cubic WRhCoCu (F$\bar{4}$3m) (at the lattice parameters of NbRhCoCu) was studied in DFT-PBEsol, where its density of states within about 0.2 eV of the Fermi level equals 0.861 states/eV per atom, its mean Fermi velocity equals 2.013 10⁵ m/s, its spin polarisation near the Fermi level equals 30.60 %, its elastic constant C11 equals 169.4 GPa, its elastic constant C12 equals 244.0 GPa and its elastic constant C44 equals 105.5 GPa.

monoclinic ZrSnSSe$_{3}$ (Cm) was studied in rev-vdW-DF2, where its density of states within about 0.2 eV of the Fermi level equals 0.256 states/eV per atom.